Computed values

With SCAN+rVV10, we obtain for K2H2Se (C2/c, monoclinic) (on the lattice of K2H2Te) a calculated bandgap of 3.5 eV.
Calculations on Au4Mg3In5 intermetallic (P-43m, cubic) with PBEsol yield a B_0 of 74 GPa.
With r²SCAN, we obtain for Hf4C3N (P4/mmm, tetragonal) an E_form of -1.4 eV atom⁻¹.
Calculations on the strontium mercury silicide SrHg2Si2 (I4/mmm, tetragonal) with rev-vdW-DF2 yield an atomic volume of 24 Å³ per atom.